Simulation summary

- BeSc4SiS3 in P3m1, trigonal: r2SCAN meta-GGA average volume per atom 16.8 A^3/atom